formula	space group	case	theory	remark	result
NiAs-type PtSn	P6_3/mmc	(10-11) face, terminated by Pt over Sn	DFT-r2SCAN	-	WF 4.77 eV
Hg2P3Cl	C2/c	O on the Cl site (O_Cl), in the growth that favours it most	r2SCAN with HSE06 band edges	-	defect formation energy of the +1 charge state for EF at the valence band edge 0.11 eV; defect formation energy of the 0 charge state for EF at the valence band edge 1.80 eV; defect formation energy of the -1 charge state for EF at the valence band edge 2.50 eV
CdGaON	Pca2_1	Co on the Ga site (Co_Ga)	r2SCAN with HSE06 band edges	-	FWHM at 300 K of the luminescence from hole capture by a centre of charge 0 0.37 eV
monoclinic niobium(IV) telluride	-	(2 0 -1) face, terminated by Te over Te and Te	r2SCAN+rVV10	-	cleavage energy Ecl 29.2 meV/Å²; directionally averaged tensile surface stress 0.5 N/m
wurtzite gallium monophosphide	-	(10-10) face, terminated by GaP over GaP	DFT-r2SCAN	-	onset of empty surface states below the bulk CB edge 0.13 eV; directionally averaged tensile surface stress 0.4 N/m
celsian-type BaAl2Ge2O8	-	antisite Al on the Ge sublattice (Al_Ge), site 8f at 0.14 0.07 0.89	r2SCAN with HSE06 band edges	further charges may be stable	(-1/0) charge transition level above the VBM 1.70 eV; (-1/0) charge transition level below the CBM 4.23 eV
calcium copper oxide (CaCu2O4)	I4_1/a	Y on the Ca site (Y_Ca), in equilibrium with the phases into which the crystal would decompose	r2SCAN with HSE06 band edges	further charges may be stable	ΔHf (EF = E_VBM + Eg/2) -0.83 eV
barium molybdenum selenide (BaMo3Se3)	P6_3/m	neutral Se monovacancy (V_Se), Se-rich	DFT-r2SCAN	-	E_form 3.55 eV
wollastonite-1A (monocalcium silicate)	-	F on the O site (F_O), site 2i at 0.24 0.63 0.52, in the growth that favours it most	r2SCAN with HSE06 band edges	-	defect formation energy of the +1 charge state for EF at the valence band edge -2.88 eV; defect formation energy of the 0 charge state for EF at the valence band edge 2.52 eV; defect formation energy of the -1 charge state for EF at the valence band edge 6.83 eV
barium strontium titanium selenide (BaSrTiSe4)	P2_1/m	(0 1 0) face, terminated by Se over BaSrTiSe2	r2SCAN+rVV10	-	shift of the outer Se atoms toward the vacuum, relative to the slab midplane -0.11 angstrom
zinc-blende gallium monoarsenide	-	Zn-C pair (Zn_Ga–C_As)	DFT-HSE06	-	pairing energy (energy cost of separating the pair) for Fermi level at the valence band maximum -0.39 eV; pairing energy (energy cost of separating the pair) for Fermi level in the middle of the gap -0.39 eV; pairing energy (energy cost of separating the pair) for Fermi level at the conduction band minimum -0.39 eV; pairing energy (energy cost of separating the pair) for neutral defects -0.39 eV
Zn5Te4S	Imm2	Zn monovacancy (V_Zn), site 2a at 0 0 0	r2SCAN+rVV10 with HSE06 band edges	further charges may be stable	no. of unpaired electrons for defect charge -1 1; no. of unpaired electrons for defect charge -2 0.00
cubic Y2O3	Ia-3	Ho on Y's site, site 24d at 0.28 0 0.25, in the growth that favours it most	r2SCAN with HSE06 band edges	further charges may be stable	ΔHf (EF = E_VBM + Eg/2) 0.10 eV
Y0.476Mg0.524NiSb	F-43m	disordered solid solution	DFT-r2SCAN	-	V/N 19.9 Å^3/atom
scandium aluminum carbide (ScAl3C3)	P6_3/mmc	N on the C site (N_C), site 2d at 1/3 2/3 0.75, in the growth that favours it most	r2SCAN with HSE06 band edges	further charges may be stable	ΔHf (EF = E_VBM + Eg/2) 0.06 eV
SrZnNi(PO4)2	P-1	(010) surface, ending in Zn over O, O, O, P and O, from the bulk band edges	r2SCAN+U	-	electron affinity 3.04 eV